an indium(101)/calcium titanate (001) stack was studied in r2SCAN+rVV10 with HSE06 band edges, where its electron barrier height equals 0.03 eV. Within r2SCAN+rVV10 with HSE06 band edges, the rhodium(110)/SiGe(110) interface (remark: this method failed a lab check: a barrier's change between two metals on one substrate) is found to have an electron barrier height of 0.74 eV and a hole barrier height of 0.27 eV. Within r2SCAN+rVV10 with HSE06 band edges, the Mo₃Al₂C(110)/gadolinium titanate (110) interface (remark: this method failed a lab check: a barrier's change between two metals on one substrate; 4f levels left out) is found to have an electron barrier height of 0.62 eV and a hole barrier height of 3.87 eV. Pm-3m TaIr3(100) on Fm-3m SrO(100) was studied in r2SCAN+rVV10 with HSE06 band edges (remark: this method failed a lab check: a barrier's change between two metals on one substrate), where its electron barrier height equals 0.04 eV and its hole barrier height equals 4.73 eV. an Ag₃Sb/AlGaN₂(101̄0) Schottky junction was studied in r2SCAN with HSE06 band edges (remark: this method failed its lab check), where its electron barrier height equals 2.10 eV and its hole barrier height equals 2.09 eV. Within r2SCAN+rVV10 with HSE06 band edges, the Cu₃Sn(100)/tin dioxide (101) interface (remark: this method failed a lab check: a barrier's change between two metals on one substrate) is found to have an electron barrier height of 0.03 eV and a hole barrier height of 2.82 eV. In experiments on Zr on Si, the Schottky barrier for electrons is 0.55 eV (n-type, approximate typical value) and the Schottky barrier for holes is 0.55 eV ((111) face, p-type, polycrystalline contact, photoresponse). Within r2SCAN with HSE06 band edges, Zr on Si(111) is found to have an electron barrier height of 0.36 eV and a hole barrier height of 0.76 eV. Within r2SCAN with HSE06 band edges, a tin/SiGe(001) Schottky junction (remark: this method failed a lab check: a barrier's change between two contacts on one III–V crystal; this method failed a lab check: a barrier's change between two nitrides or other such compounds on Si or Ge) is found to have an electron barrier height of 0.80 eV and a hole barrier height of 0.24 eV.